First-principles data

An O atom (bonded to 2 In and 2 Zn; 2.93 Å from the defect) at an O vacancy holding two H (charge 0; as two H on metals; the missing O was bonded to 3 In; nearest metals In at 2.0 Å, In at 2.3 Å, In at 2.5 Å, Zn at 2.9 Å and In at 3.4 Å) in amorphous In-Zn oxide (In:Zn = 5:1) was studied in LAK on r²SCAN geometries (remark: such values missed their lab check; a learned potential made the glass), where its oxygen-17 quadrupolar coupling C_Q equals -0.93 MHz.
Within HSE06 on r²SCAN geometries, an O atom (bonded to 3 Ga; 3.37 Å from the defect) at an O vacancy (charge +2; the missing O was bonded to 3 Ga; nearest metals Ga at 1.8 Å, Ga at 2.0 Å, Ga at 2.4 Å, Ga at 3.2 Å and Ga at 3.2 Å) in gallium zinc oxide (amorphous, 5 Ga per 1 Zn) (remark: such values missed their lab check; a learned potential made the glass) is found to have an oxygen-17 quadrupolar coupling C_Q of 6.43 MHz.
An O atom (bonded to 1 In, 1 Ga and 2 Zn at 1.90 to 2.20 Å) in amorphous InGaZnO_x (In/Ga/Zn molar ratio 3/1/1) (defect-free, quenched sample 5) was studied in r²SCAN with semicore states (remark: such values missed their lab check; a learned potential made the glass), where its oxygen-17 quadrupolar coupling C_Q equals -1.46 MHz.
An O atom (bonded to 2 Ga and 1 Zn; 3.00 Å from the defect) at an O vacancy holding two H (charge +2; as one H on metal and a hydroxyl; the missing O was bonded to 1 Ga and 3 Zn; nearest metals Ga at 1.8 Å, Zn at 1.9 Å, Zn at 2.5 Å, Ga at 3.2 Å and Zn at 3.2 Å) in gallium zinc oxide (amorphous, 1 Ga per 5 Zn) was studied in HSE06 on r²SCAN geometries (remark: such values missed their lab check; a learned potential made the glass), where its oxygen-17 quadrupolar coupling C_Q equals 5.18 MHz.
Within DFT (r2SCAN), an O atom (bonded to 2 Ga and 1 Zn; 3.27 Å from the defect) at interstitial H (charge +1; as a hydroxyl; nearest metals Zn at 2.4 Å, Zn at 2.4 Å, Zn at 2.6 Å, Ga at 2.8 Å and Zn at 2.8 Å) in amorphous InGaZnO_x (In/Ga/Zn molar ratio 1/3/6) (remark: such values missed their lab check; a learned potential made the glass; includes a lasting rearrangement of the glass) is found to have an oxygen-17 quadrupolar coupling C_Q of 4.80 MHz and an asymmetry ηQ of the quadrupole coupling tensor of 0.63.
Within LAK on r²SCAN geometries, an O atom (bonded to 1 In and 2 Ga; 2.99 Å from the defect) at interstitial H (charge -1; as a hydroxyl; nearest metals Ga at 2.3 Å, Ga at 2.5 Å, In at 2.5 Å, Ga at 2.9 Å and In at 3.0 Å) in indium gallium oxide (amorphous, 1 In per 2 Ga) (remark: such values missed their lab check; a learned potential made the glass; metals trap two of the electrons, and in HSE06 such forms are almost never as stable as charge +1; includes a lasting rearrangement of the glass) is found to have an oxygen-17 quadrupolar coupling C_Q of 4.81 MHz.
An O atom (bonded to 3 Ga; to 2 Ga and 1 Zn without the defect; 2.44 Å from the defect) at an O vacancy (charge +2; the missing O was bonded to 1 Ga and 2 Zn; nearest metals Zn at 1.9 Å, Ga at 2.2 Å, Zn at 2.6 Å, Ga at 3.2 Å and Ga at 3.9 Å) in gallium zinc oxide (amorphous, 1 Ga per 2 Zn) was studied in LAK on r²SCAN geometries (remark: such values missed their lab check; a learned potential made the glass; includes a lasting rearrangement of the glass), where its oxygen-17 quadrupolar coupling C_Q equals 4.99 MHz.
An O atom (bonded to 4 In; 3.06 Å from the defect) at an O vacancy (charge +2; the missing O was bonded to 3 In; nearest metals In at 2.3 Å, In at 2.3 Å, In at 2.6 Å, In at 3.0 Å and In at 3.5 Å) in In2O3 with an amorphous structure was studied in DFT (r2SCAN) (remark: such values missed their lab check; a learned potential made the glass; includes a lasting rearrangement of the glass), where its oxygen-17 quadrupolar coupling C_Q equals 1.98 MHz and its asymmetry ηQ of the quadrupole coupling tensor equals 0.78.
Within HSE06 on r²SCAN geometries, an O atom (bonded to 2 Ga and 1 Zn; 3.55 Å from the defect) at an O vacancy with one H 2.5 Å away (charge -1; as H on metal; the missing O was bonded to 1 In and 2 Zn; the metals nearest to the vacant site are Zn at 1.2 Å, In at 1.9 Å, Zn at 2.8 Å, Ga at 3.1 Å and Ga at 3.4 Å) in low-density amorphous InGaZnO4 (5.24 g/cm³) (remark: such values missed their lab check; a learned potential made the glass; metals trap two of the electrons, and in HSE06 such forms are almost never as stable as charge +1) is found to have an oxygen-17 quadrupolar coupling C_Q of 6.03 MHz.
Within DFT (r2SCAN), an O atom (bonded to 2 In and 2 Zn; 3.29 Å from the defect) at an O vacancy holding one H (charge +1; as H on metal; the missing O was bonded to 4 Zn; nearest metals Zn at 1.8 Å, Zn at 1.8 Å, Zn at 2.0 Å, Zn at 2.4 Å and Zn at 3.1 Å) in indium zinc oxide (amorphous, 1 In per 2 Zn) (remark: such values missed their lab check; a learned potential made the glass) is found to have an oxygen-17 quadrupolar coupling C_Q of 1.35 MHz and an asymmetry ηQ of the quadrupole coupling tensor of 0.89.
Within LAK on r²SCAN geometries, an O atom (bonded to 1 Ga and 3 Zn; 3.11 Å from the defect) at interstitial H (charge -1; as a hydroxyl; nearest metals Zn at 2.4 Å, Zn at 2.5 Å, In at 2.7 Å, In at 3.0 Å and Zn at 3.1 Å) in amorphous In-Ga-Zn oxide (In:Ga:Zn = 5:1:3) (remark: such values missed their lab check; a learned potential made the glass; it may ionize in a larger cell; metals trap two of the electrons, and in HSE06 such forms are almost never as stable as charge +1) is found to have an oxygen-17 quadrupolar coupling C_Q of -1.91 MHz.
An O atom (bonded to 2 Ga and 2 Zn; 3.50 Å from the defect) at an O vacancy holding two H (charge +2; as one H on metal and a hydroxyl; the missing O was bonded to 2 Ga and 1 Zn; nearest metals Ga at 1.7 Å, Ga at 1.9 Å, Zn at 2.3 Å, Zn at 2.7 Å and Ga at 3.4 Å) in gallium zinc oxide (amorphous, 1 Ga per 1 Zn) was studied in HSE06 on r²SCAN geometries (remark: such values missed their lab check; a learned potential made the glass), where its oxygen-17 quadrupolar coupling C_Q equals -3.04 MHz.